Calculated properties

r2SCAN+rVV10 predicts that a neutral vacancy on the Cu sublattice in tetragonal BaCuPS$_4$ in I$\bar{4}$ (relative to the pure elements, supercell of 28 atoms) has an E$_f$ of 0.20 eV. r2SCAN+D3(BJ)-ATM gives a neutral vacancy on the In sublattice in rhombohedral ordered In$_{0.2}$Al$_{0.8}$P$_{0.8}$As$_{0.2}$ in R3m (relative to the pure elements, supercell of 40 atoms) (remark: doubtful) an E$_f$ of 4.24 eV. HSE06+D3 predicts that monoclinic ordered Al$_{0.5}$Ga$_{0.5}$SF in Pm has an electron band mass of 0.32 m0. r2SCAN+rVV10 predicts that GeBiTe3 in P21/m has an electronic DOS in a window of about ±0.2 eV centered on the Fermi energy of 0.485 states/eV per atom. SevenNet-l3i5 (machine-learned potential) predicts that the (100) surface plane of orthorhombic Zr$_2$Co$_2$Al in Immm (film 6.0 angstroms in thickness) has a γ$_{surf}$ of 1.61 J/m^2. r2SCAN meta-GGA predicts that triclinic Cd$_3$Hg$_3$S$_2$Se$_4$ in P1 has a volume per atom of 28.1 Å³ per atom. BEEF-vdW predicts that Co substituting for Ni (site 1 of 5) in tetragonal MoMnNi$_{14}$ in P4/mmm (1 out of 28) has an electronic DOS in a window of about ±0.4 eV centered on the Fermi energy of 1.343 states/eV per atom, an electron spin polarization in an energy window around E$_F$ of -34.31 %, a total spin moment per cell of 18.6 μB and a maximum local spin moment of 3.353 μB. DFT (PBEsol) gives Ca substituting for Sr in rhombohedral Ba$_3$SrPt in R$\bar{3}$m (1 out of 7) a unit cell dimension a of 8.770 angstrom, a c-axis lattice parameter of 10.72 angstrom, a ⟨d$_{NN}$⟩ (dopant site, 12-fold coordination) of 4.346 angstrom and a relative change in volume per atom of -0.304 %.